First-principles data

orthorhombic V2N in No. 58
functional: PBEsol
formation energy from the elements: -1.11 eV/atom
measured: V2N (P-31m): formation enthalpy -264.5 kJ/mol (298 K)

orthorhombic Re6BeB2 in No. 70
functional: r2SCAN
formation energy from the elements: -0.27 eV/atom

Pd2Tl in Pnma
functional: r2SCAN
formation energy from the elements: -0.23 eV/atom

monoclinic Cs2NaAsO4 in No. 11
functional: r2SCAN
formation energy from the elements: -1.88 eV/atom